Simulation summary

barium mercury silicide (Ba2HgSi) (space group Fm-3m)
functional: DFT (r2SCAN)
magnetic moment: 0.00 μB/atom

Nb4Sc2C3N3 (space group P-3m1)
functional: DFT (r2SCAN)
magnetic moment: 0.00 μB/atom